Computed values

Task: estimate the DFT (r2SCAN) result for WNb2Ba4O12 (R3m).
Answer: mass density 6.78 g cm⁻³, E_compound − E_competing phases -2 meV/atom and atomisation energy per atom 6.42 eV atom⁻¹

Q: What does r²SCAN+rVV10 give for chalcopyrite GaCuSe2 (I-42d)?
A: The mass density is 5.62 g cm⁻³, the E_compound − E_competing phases is -39 meV/atom and the atomisation energy per atom is 3.70 eV atom⁻¹.
In experiments on it, the density is 5.56 g/cm³ (chalcopyrite) and the cohesive energy is 3.456 eV per atom (heat of atomization).

Q: What does r²SCAN+rVV10 give for Hf2Sc3Sb3 (P6_3/mcm)?
A: The mass density is 8.02 g cm⁻³, the atomisation energy per atom is 5.14 eV atom⁻¹ and the density of states at the Fermi energy is 0.48 per eV per atom.

Task: estimate the DFT (r2SCAN) result for Sr2Sc2Ge2O (I4/mmm).
Answer: mass density 4.48 g cm⁻³, E_compound − E_competing phases -78 meV/atom, atomisation energy per atom 4.77 eV atom⁻¹ and density of states at the Fermi energy 0.05 per eV per atom

Task: estimate the DFT (r2SCAN) result for WScC2 (I4_1/amd).
Answer: mass density 9.58 g cm⁻³, E_compound − E_competing phases 39 meV/atom, atomisation energy per atom 7.24 eV atom⁻¹ and density of states at the Fermi energy 0.23 per eV per atom

Task: estimate the r²SCAN+rVV10 result for Nb2CAs MAX phase.
Answer: mass density 7.93 g cm⁻³, E_compound − E_competing phases -7 meV/atom, atomisation energy per atom 6.86 eV atom⁻¹ and density of states at the Fermi energy 0.33 per eV per atom
In experiments on Nb2CAs (P63/mmc), the density is 8.025 g/cm³ (theoretical density from lattice parameters).

Task: estimate the DFT (r2SCAN) result for BaCu2GeS4 (P3121).
Answer: mass density 4.47 g cm⁻³, E_compound − E_competing phases -3 meV/atom and atomisation energy per atom 4.16 eV atom⁻¹
In experiments on BaCu2GeS4 (trigonal), the density is 4.32 g/cm³ (directly measured, not X-ray).

Task: estimate the DFT (r2SCAN) result for InMg2AgS4 (Pmn2_1).
Answer: mass density 3.51 g cm⁻³, E_compound − E_competing phases 14 meV/atom and atomisation energy per atom 3.68 eV atom⁻¹